Calculated properties

hexagonal SrMgZn (space group P$\bar{6}$m2) was studied in r2SCAN-L, where its density of states within about 0.2 eV of the Fermi level equals 0.865 states/eV per atom and its mean Fermi velocity equals 5.199 10⁵ m/s.

A two-dimensional (2D) nanosheet of orthorhombic ordered ZrS$_{1.5}$Se$_{0.5}$ (space group Pmn2$_1$) (2L) was studied in r2SCAN+D3(BJ), where its cleavage energy equals 0.34 J/m2.

Rh4NiZnIn2 (space group P4/mmm) was studied in TM, where its density of states within about 0.4 eV of the Fermi level equals 0.596 states/eV per atom, its spin polarisation near the Fermi level equals -42.32 % and its largest spin moment on one atom equals 1.042 μB.

A Cu-for-vanadium substitution (Cu$_{V}$) in wolframite-type InVO$_4$ (site fraction 1/4) was studied in PBE0, where its computed gap between filled and empty levels equals 2.210 eV.

Within r²SCAN, the (001) surface plane of potassium manganese oxide KMnO4 (space group No. 62) (7.4 Å slab) is found to have a computed smallest direct gap of 2.365 eV.

Within BEEF-vdW, P substituting for Sb (6-fold site) in a sheet of Bi2Sb2S3Se3 (1 in 12) (remark: doubtful: it includes the strain energy of another functional's geometry) is found to have a substitution energy of 0.75 eV.

Within r2SCAN+SOC, neutral interstitial Ba (Ba$_{i}$) in tetragonal BaGa$_3$Si (space group I4mm) (simulation box of 45 atoms) is found to have a density of states within about 0.4 eV of the Fermi level of 0.296 states/eV per atom.

The (100) surface of Ge9C (space group Imm2) (5.8 Å film) was studied in HSE, where its work function equals 4.80 eV.